| Crystal | System | Functional | Remark | Result |
|---|---|---|---|---|
| gas-phase reaction Ti(NMe2)(OiPr)3 → Ti(NMe2)(OiPr)2 + OiPr | - | CCSD(T)//PBE0-D3(BJ) | not checked against measurements | BDE at 298 K 429.5 kJ/mol |
| gas-phase reaction ZrCl(OMe)3 → ZrCl(OMe)2 + OMe | - | r2SCAN-D4//PBE0-D3(BJ) | not checked against measurements | BDE at 298 K 451.1 kJ/mol |
| the gas-phase reaction GeMe3(vinyl) → GeMe3 + vinyl | - | ωB97M-V//PBE0-D3(BJ) | not checked against measurements | BDE at 298 K 368.3 kJ/mol; Gibbs energy change on reaction at 298 K and 1 bar 316 kJ/mol; Gibbs energy change on reaction at 500 K and 1 bar 280 kJ/mol; Gibbs energy change on reaction at 700 K and 1 bar 244 kJ/mol |
| gas-phase reaction TiCl4(PH3) → TiCl4 + PH3 | - | CCSD(T)//PBE0-D3(BJ) | not checked against measurements | BDE at 298 K 15.9 kJ/mol |
| gas-phase reaction Sn(EtCp)2 → Sn(EtCp) + EtCp | - | CCSD(T)//PBE0-D3(BJ) | not checked against measurements | BDE at 298 K 273.4 kJ/mol |
| gas-phase reaction Se(OH)2 → Se(OH) + OH | - | ωB97M-V//PBE0-D3(BJ) | not checked against measurements | BDE at 298 K 284.6 kJ/mol; Gibbs energy change on reaction at 298 K and 1 bar 239 kJ/mol; Gibbs energy change on reaction at 500 K and 1 bar 208 kJ/mol; Gibbs energy change on reaction at 700 K and 1 bar 178 kJ/mol |
| gas-phase reaction IrCp(CO)(SMe2) → IrCp(SMe2) + CO | - | ωB97M(2)//PBE0-D3(BJ) | not checked against measurements; a ground state's spin is unsure | BDE at 298 K 285.2 kJ/mol |
| gas-phase reaction Ru(CO)4(py) → Ru(CO)4 + pyridine | py: pyridine | r2SCAN-D4//PBE0-D3(BJ) | this method missed its lab check | BDE at 298 K 114.5 kJ/mol |
| the gas-phase reaction Co(acac)(cod) → Co(acac) + cod | acac: acetylacetonato, cod: 1,5-cyclooctadiene | r2SCAN-D4//PBE0-D3(BJ) | not checked against measurements; the functionals disagree widely; a ground state's spin is unsure | BDE at 298 K 246.1 kJ/mol |
| gas-phase reaction SnMe3(NH2) → SnMe2(NH2) + Me | - | r2SCAN-D4//PBE0-D3(BJ) | - | BDE at 298 K 250.2 kJ/mol |
| gas-phase reaction Hf(OtBu)4 → Hf(OtBu)3 + OtBu | - | ωB97M(2)//PBE0-D3(BJ) | not checked against measurements | BDE at 298 K 504.0 kJ/mol |
| the gas-phase reaction Ag(allyl) → Ag + allyl | - | ωB97M-V//PBE0-D3(BJ) | not checked against measurements | BDE at 298 K 124.0 kJ/mol; Gibbs energy change on reaction at 298 K and 1 bar 92 kJ/mol; Gibbs energy change on reaction at 500 K and 1 bar 69 kJ/mol; Gibbs energy change on reaction at 700 K and 1 bar 46 kJ/mol |
| gas-phase reaction Co(guan)2 → Co(guan) + guan | guan: N,N'-diisopropyl-2-dimethylamidoguanidinato | ωB97M-V//PBE0-D3(BJ) | not checked against measurements; a ground state's spin is unsure | BDE at 298 K 413.1 kJ/mol; Gibbs energy change on reaction at 298 K and 1 bar 347 kJ/mol; Gibbs energy change on reaction at 500 K and 1 bar 299 kJ/mol; Gibbs energy change on reaction at 700 K and 1 bar 252 kJ/mol |
| gas-phase reaction SbMe2(NMe2) → SbMe2 + NMe2 | - | PBE0-D3(BJ) | not checked against measurements | BDE at 298 K 209.2 kJ/mol; ΔrS(298 K, 1 bar) 180 J/(mol K) |
| the gas-phase reaction ZnMe(NHiPr) → ZnMe + NHiPr | - | ωB97M-V//PBE0-D3(BJ) | not checked against measurements | BDE at 298 K 326.3 kJ/mol; Gibbs energy change on reaction at 298 K and 1 bar 280 kJ/mol; Gibbs energy change on reaction at 500 K and 1 bar 246 kJ/mol; Gibbs energy change on reaction at 700 K and 1 bar 213 kJ/mol |
| the gas-phase reaction GeF → Ge + F | - | r2SCAN-D4//PBE0-D3(BJ) | - | BDE at 298 K 512.3 kJ/mol |
| the gas-phase reaction Ge(OEt)2 → Ge(OEt) + OEt | - | ωB97M-V//PBE0-D3(BJ) | not checked against measurements | BDE at 298 K 381.2 kJ/mol; Gibbs energy change on reaction at 298 K and 1 bar 324 kJ/mol; Gibbs energy change on reaction at 500 K and 1 bar 283 kJ/mol; Gibbs energy change on reaction at 700 K and 1 bar 243 kJ/mol |
| gas-phase reaction Co(CO)2(NO)(OH2) → Co(CO)2(NO) + H2O | - | ωB97M(2)//PBE0-D3(BJ) | this method missed its lab check | BDE at 298 K 58.5 kJ/mol |
| gas-phase reaction CoCp(C2H4)2 → CoCp(C2H4) + C2H4 | - | r2SCAN-D4//PBE0-D3(BJ) | this method missed its lab check | BDE at 298 K 107.2 kJ/mol |
| gas-phase reaction Ni(C2Me2)(CO)3 → Ni(C2Me2)(CO)2 + CO | C2Me2: 2-butyne | ωB97M-V//PBE0-D3(BJ) | this method missed its lab check | BDE at 298 K 31.1 kJ/mol; Gibbs energy change on reaction at 298 K and 1 bar -8 kJ/mol; Gibbs energy change on reaction at 500 K and 1 bar -35 kJ/mol; Gibbs energy change on reaction at 700 K and 1 bar -62 kJ/mol |
| gas-phase reaction Ge(NMe2)4 → Ge(NMe2)3 + NMe2 | - | CCSD(T)//PBE0-D3(BJ) | not checked against measurements | BDE at 298 K 316.0 kJ/mol |
| the gas-phase reaction W(OEt)5 → W(OEt)4 + OEt | - | r2SCAN-D4//PBE0-D3(BJ) | not checked against measurements | BDE at 298 K 313.3 kJ/mol |
| gas-phase reaction SiMe3(NHtBu) → SiMe3 + NHtBu | - | ωB97M-V//PBE0-D3(BJ) | not checked against measurements | BDE at 298 K 433.3 kJ/mol; Gibbs energy change on reaction at 298 K and 1 bar 376 kJ/mol; Gibbs energy change on reaction at 500 K and 1 bar 336 kJ/mol; Gibbs energy change on reaction at 700 K and 1 bar 296 kJ/mol |
| gas-phase reaction GaH2(CF3) → GaH(CF3) + H | - | ωB97M-V//PBE0-D3(BJ) | not checked against measurements | BDE at 298 K 336.8 kJ/mol; Gibbs energy change on reaction at 298 K and 1 bar 302 kJ/mol; Gibbs energy change on reaction at 500 K and 1 bar 278 kJ/mol; Gibbs energy change on reaction at 700 K and 1 bar 253 kJ/mol |